When interstitial H in amorphous In-Sn-Zn oxide (In:Sn:Zn = 1:1:1) (mean over sites) is calculated with r²SCAN (remark: a learned potential made the glass; not checked against measurements; leaves out levels buried in the valence band, so may be too shallow; some of its traps are shallow in r2SCAN, and may ionise in a larger cell), the εKS − ε_CBM for the occupied defect state, charge -1, hydroxyl with two trapped electrons beside it is -0.14 eV.